Calculated properties

r2SCAN+rVV10 gives the reaction 1/2 N2(g) → N(surface) on initially unpassivated, dimerized germanium (100) in the buckled p(2×2) structure, after adsorbing 12.5 nitrogen atoms per nm² (in-plane supercell area: 1.28 nm2) (remark: this method missed its lab check on metals; a rebuilt layer, which a real surface needn't reach) a mean reaction energy between zero coverage and this coverage of 0.03 eV and a mean energy of reaction for raising the coverage from 9.4 per nm² to this value of -0.07 eV.
RPBE//r2SCAN+rVV10 predicts that the reaction OH(surface) + 1/2 Cl2(g) → Cl(surface) + 1/2 O2(g) + 1/2 H2(g) on hydroxylated monoclinic HfO2(001) surface bearing 7.6 bridging OH/nm², after 1.9 OH/nm² were substituted by Cl (in-plane supercell area: 1.05 nm2) (remark: not checked against measurements) has a mean reaction energy between zero coverage and this coverage of 1.28 eV.
HSE06//r2SCAN+rVV10 predicts that the reaction 1/2 H2(g) → H(surface) on initially bare Si(100), with buckled dimers (p(2×2)), after adsorbing 13.5 H per nm² (1.18 nm² cell) (remark: r2SCAN+rVV10 missed its lab check on metals; a rebuilt layer, which a real surface needn't reach) has a mean reaction energy between zero coverage and this coverage of -0.55 eV and a mean energy of reaction for raising the coverage from 10.2 per nm² to this value of 0.05 eV.
r2SCAN+rVV10 predicts that the reaction HF(g) → F(surface) + 1/2 H2(g) on 1L-MoS2 after adsorption of 2.9 F/nm² (in-plane supercell area: 1.40 nm2) (remark: not checked against measurements; a rebuilt layer, which a real surface needn't reach; its electronic state is in doubt) has a mean reaction energy between zero coverage and this coverage of 1.45 eV.
RPBE//r2SCAN+rVV10 predicts that the reaction 1/2 S2(g) → S(surface) on initially clean RuAl(110) after adsorption of 8.0 S atoms per nm² (in-plane supercell area: 1.00 nm2) (remark: r2SCAN+rVV10 missed its lab check; r2SCAN+rVV10's magnetism here may be an artefact) has a mean reaction energy between zero coverage and this coverage of -2.18 eV and a mean energy of reaction for raising the coverage from 4.0 per nm² to this value of -1.85 eV.
(RPA+rSE)@PBEsol//r2SCAN+rVV10 predicts that the reaction O(surface) + 2 HCl(g) → 2 Cl(surface) + H2O(g) on α-quartz SiO2(0001) after exchange of 1.4 O/nm² for Cl at a Cl:O ratio of 2:1, starting from the bare siloxane termination (in-plane supercell area: 1.44 nm2) (remark: not checked against measurements; a rebuilt layer, which a real surface needn't reach) has a mean reaction energy between zero coverage and this coverage of 0.41 eV.
RPBE//r2SCAN+rVV10 predicts that the reaction O(surface) + 2 HBr(g) → 2 Br(surface) + H2O(g) on pristine rutile TiO2(110) after substitution of 2 Br for each of 0.9 O/nm² (in-plane supercell area: 1.15 nm2) (remark: not checked against measurements; a rebuilt layer, which a real surface needn't reach; sensitive to the slab's thickness) has a mean reaction energy between zero coverage and this coverage of -0.50 eV.
RPBE//r2SCAN+rVV10 predicts that the reaction N(surface) + 3 HF(g) → 3 F(surface) + NH3(g) on reconstruction of the clean β-phase Si3N4 (0001) face, with 0.7 N removed per nm² and 3 F put in place of each (in-plane supercell area: 1.50 nm2) (remark: not checked against measurements; a rebuilt layer, which a real surface needn't reach; its edge-sharing tetrahedra may be unusually reactive) has a mean reaction energy between zero coverage and this coverage of -7.04 eV.
rev-vdW-DF2//r2SCAN+rVV10 predicts that the reaction O(surface) + F2(g) → 2 F(surface) + 1/2 O2(g) on rearranged form of fluorinated β-Ga2O3(010), with terminal F and bridging F, after replacing 2.2 O per nm² by 2 F each (1.37 nm² cell) (remark: not checked against measurements; a rebuilt layer, which a real surface needn't reach) has a mean reaction energy between zero coverage and this coverage of -3.78 eV.
r2SCAN+rVV10 predicts that the reaction Cl(surface) + HF(g) → F(surface) + HCl(g) on Si0.5Ge0.5(100)-(2×1), initially with one Cl on each dimer atom, in which 4.9 Cl per nm² have been swapped for F (in-plane supercell area: 1.23 nm2) (remark: this method missed its lab check on metals; a rebuilt layer, which a real surface needn't reach; one random arrangement of the alloy) has a mean reaction energy between zero coverage and this coverage of -0.09 eV and a mean energy of reaction for raising the coverage from 3.3 per nm² to this value of 0.08 eV.
HSE06//r2SCAN+rVV10 gives the reaction OH(surface) + HBr(g) → Br(surface) + H2O(g) on OH-terminated a-Al2O3 (rearranged) after substitution of Br for 5.4 OH per nm² (in-plane supercell area: 1.11 nm2) (remark: not checked against measurements; a rebuilt layer, which a real surface needn't reach; one patch of a glass that a learned potential made) a mean reaction energy between zero coverage and this coverage of 0.01 eV and a mean energy of reaction for raising the coverage from 3.6 per nm² to this value of 0.45 eV.
rev-vdW-DF2//r2SCAN+rVV10 predicts that the reaction 1/2 N2(g) → N(surface) on initially unpassivated molybdenum (110) surface with nitrogen adsorbed to an areal density of 1.2 atoms/nm² (in-plane supercell area: 0.84 nm2) (remark: r2SCAN+rVV10 missed its lab check) has a mean reaction energy between zero coverage and this coverage of -1.70 eV.
r2SCAN+rVV10 predicts that the reaction HBr(g) → Br(surface) + 1/2 H2(g) on initially unpassivated ruthenium (0001) surface with bromine adsorbed to an areal density of 1.3 atoms/nm² (in-plane supercell area: 0.76 nm2) (remark: this method missed its lab check) has a mean reaction energy between zero coverage and this coverage of -2.23 eV.
rev-vdW-DF2//r2SCAN+rVV10 gives the reaction NH2(surface) + HCl(g) → Cl(surface) + NH3(g) on (0001)-oriented AlN with NH2 (θ = 0.75) and NH3 (θ = 0.25) on separate top Al atoms, after Cl-for-NH2 substitution at an areal density of 9.0 × 10¹⁴ cm⁻² (in-plane supercell area: 1.00 nm2) (remark: not checked against measurements; the polar slab has an unscreened field) a mean reaction energy between zero coverage and this coverage of -0.67 eV and a mean energy of reaction for raising the coverage from 6.0 per nm² to this value of -0.34 eV.
RPBE//r2SCAN+rVV10 predicts that the reaction HBr(g) → Br(surface) + 1/2 H2(g) on initially bare Al(111), after adsorbing 1.2 Br per nm² (0.83 nm² cell) (remark: r2SCAN+rVV10 missed its lab check) has a mean reaction energy between zero coverage and this coverage of -1.03 eV.
RPBE//r2SCAN+rVV10 predicts that the reaction HCl(g) → HCl(surface, split or whole) on initially bare wurtzite ZnO(10-10), after adsorbing 0.7 HCl per nm² (1.34 nm² cell) (remark: not checked against measurements) has a mean reaction energy between zero coverage and this coverage of -1.63 eV.